First-principles data

Task: estimate the PBEsol result for La$_{2}$Pd$_{2}$ZnHgGa$_{4}$ [C222] (remark: doubtful: the cell and its end members may not have kept one structure).
Answer: alloy formation enthalpy from the I$\bar{4}$m2 parent compounds LaPdZnGa$_{2}$ and LaPdHgGa$_{2}$ -4.963 meV atom⁻¹